[DFT-PBEsol] scheelite LuVO4, (001) face, 8.2 Å slab: avg. NN distance rNN = 1.805 Å, film thickness measured between the outermost atomic centers = 7.257 Å, minimum distance between any two atoms = 1.696 Å
[DFT-PBE] Al, (111) surface slab, around 12 angstroms thick, outermost aluminum swapped out for antimony: avg. NN distance rNN = 2.855 Å, geometric thickness (center to center of the outermost atoms) = 10.48 Å, shortest interatomic distance between a substituted site and the remainder of the film = 3.297 Å